Computed values

ordered Ge1.5Si1.5N4 (space group C2, no. 5), -1% [100] uniaxial strain
functional: GLLB-SC
electron effective mass: 0.34 m_e

TiTa (space group Cmmm)
functional: rSCAN
atomic volume: 17.5 A^3/atom